Simulation summary

| Compound | Symmetry | Functional | Result |
|---|---|---|---|
| AlBiSe₃ | Ama2, #40 | r2SCAN+rVV10 | mean Bader atomic volume of bismuth 24.2 Å³; mean Bader atomic volume of aluminum 6.7 Å³; mean Bader atomic volume of selenium 38.3 Å³ |
| K4NiO4 | P42/nmc | r2SCAN+U | avg. Bader charge (K) 0.82 e; avg. Bader charge (Ni) 1.44 e; avg. Bader charge (O) -1.18 e |
| Co₅Ba₂P₄ | C2/m, #12 | r2SCAN meta-GGA | volume per atom 16.6 Å³/atom |
| AgLaP₂Se₆ | P3̄1c, #163 | r2SCAN+rVV10 | Se 4p orbital occupancy per atom 4.5; selenium 4p band centre (filled states only, valence band top at zero) -2.38 eV |